pyridine adsorbed on GaN(0001), with three Cl for every four top Ga atoms, adsorbed as the whole molecule, 0.95 per square nanometre; r²SCAN+rVV10 (remark: the slab has an unscreened polarization field); shortest nonbonded C···Cl distance between adsorbate C and surface Cl: 3.38 Å